1. double perovskite Sr$_{2}$CaIrO$_{6}$: r2SCAN closest Ir–O contact distance 1.93 angstrom, closest Ca–O contact distance 2.27 angstrom, closest Sr–O contact distance 2.52 angstrom